Compound	Space group	System	Theory	Result
Ba3 Cu2 Er2 O10 Pt1	C2/m	300 K	r2SCAN	κ$_L$ along a 3.8 W m-1 K-1; LTC along the b-axis 4.2 W m-1 K-1; lattice thermal conductivity κ$_l$ in the c direction 3.9 W m-1 K-1
chalcopyrite AgAlS$_2$	I$\bar{4}$2d	300 K	r2SCAN	lattice thermal conductivity (k$_L$) 1.2 W m-1 K-1; κ$_L$ (isotopically pure) 1.2 W m-1 K-1; κ$_{ph}$ with boundary scattering for 100 nm grains 0.96 W m-1 K-1; lattice component of thermal diffusivity 0.68 mm²/s; isochoric volumetric heat capacity 1.71 MJ/(m³ K); anharmonic linewidth/frequency (heat-capacity-weighted, %) 4.2
Au2 F8 Pd1	P2$_1$/c	300 K	r2SCAN	κ$_L$ along a 1.0 W m-1 K-1; LTC along the b-axis 2.3 W m-1 K-1; lattice thermal conductivity κ$_l$ in the c direction 2.0 W m-1 K-1
Ca1 N4 Si2 Zn1	I$\bar{4}$	300 K	r2SCAN	κ$_L$ along a 8.8 W m-1 K-1; LTC along the b-axis 8.8 W m-1 K-1; lattice thermal conductivity κ$_l$ in the c direction 7.8 W m-1 K-1